Computed values

When MgZn₃Bi₂Sb₂N₈ in P1 is calculated with MACE-MPA-0+D3(BJ) (machine-learned potential) (remark: doubtful: it relaxed to a cell whose proportions differ from the given one's by over 8%), the mean atomic volume is 14.7 Å3/atom.
We ran PBEsol on Fe₂C in Pbcm and found that its mean atomic volume is 8.7 Å3/atom.
We ran PET-OMat-S (machine-learned potential) on In₃Te₂S₂ in P1̄ and found that its mean atomic volume is 27.6 Å3/atom.
We ran r²SCAN on BaAg₂HfSe₄ in I222 and found that its mean atomic volume is 28.4 Å3/atom.
When Tl3Al2GaSe4Te2 in Cm is calculated with rVV10, the mean atomic volume is 31.1 Å3/atom.
When Mg2Cd4SeS4Te in Cm is calculated with r²SCAN, the mean atomic volume is 26.6 Å3/atom.
When Nb8Co12GaSiGe2 in P3m1 is calculated with r²SCAN, the mean atomic volume is 12.8 Å3/atom.
When MgLaCu₂ in P6₃/mmc is calculated with PBEsol, the mean atomic volume is 20.0 Å3/atom.